crystal & symmetry & method & remark & energy relative to the composition-weighted average of Sr2Nb2O7 and Sr2Sb2O7 in their Cmc21 forms [meV per atom] \\
\hline
Sr2NbSbO7 & Cm & LAK & doubtful: it includes the strain energy of another functional's geometry & -12.62 \\